{"formula": "silver hexafluorogermanate", "sg": "P321", "xc": "HSE06", "calculated band gap [eV]": 4.10}
{"formula": "CaMgInSiAs", "sg": "P3m1", "xc": "HSE06", "calculated band gap [eV]": 0.88}
{"formula": "MgPd5Si", "sg": "P4/mmm", "xc": "HSE06", "calculated band gap [eV]": 0.00}
{"formula": "Al2HfO5", "sg": "Cmcm", "xc": "HSE06", "calculated band gap [eV]": 6.84}